Computed values

Q: What does HSE06 on r2SCAN+rVV10 geometries give for polar orthorhombic (Pca21) ZrO2 with Al on 6.25% of the cation sites and compensating vacancies on 1.56% of the O sites ((001) film at +2% biaxial strain, one quasi-random Zr30Al2O63 cell, uniform polarization reversal with oxygen crossing the cation planes, through Pbcm) (remark: the polar phase is strongly distorted)?
A: The calculated Eg (at the transition state) is 4.6 eV.